Computed values

PBEsol+DMFT gives platinum cobalt germanide (PtCo2Ge4) (space group #166) a largest lasting moment of a d shell in the paramagnet of 0.102 μB, a largest instantaneous moment of a d shell of 1.346 μB and a mass enhancement of the quasiparticles of 1.209.

PBEsol+SOC predicts that intermetallic Pt7Co (space group #225) has a density of states within about 0.2 eV of the Fermi level of 1.529 states/eV per atom, a largest spin moment on one atom of 2.015 μB and a largest orbital moment on one atom, in size of 0.045 μB.

r2SCAN+SOC gives intermetallic ScZr2Ag3Al3 (space group #38) (remark: doubtful: it includes the strain energy of another functional's geometry) an energy of formation of -0.32 eV/atom.

DFT-PBEsol predicts that Co5Pt2Ni (space group R3m) has a net moment of 1.24 μB/atom.